According to GW (G0W0@r2SCAN), S2SeZr in P2_1/m has a computed band gap of 1.59 eV.

At the HSE06 hybrid DFT level, Cs3Ag2HP4O14 in P-1 shows a computed band gap of 2.41 eV.

According to r2SCAN meta-GGA, AcHSe in P6_3/mmc has a computed band gap of 2.93 eV.

According to HSE06 hybrid DFT, Bi6O12W in R-3 has a computed band gap of 3.42 eV.